First-principles data

crystal	symmetry	theory	remark	result
In$_4$TiAlAs$_5$P	Cm, No. 8	PET-OMat-S (machine-learned potential)	-	volume per atom 27 A^3/atom
W$_2$MoReTe$_8$	Pm, No. 6	DFT (PBE)	doubtful: it includes the strain energy of another functional's geometry	heat of formation 0.0 eV per atom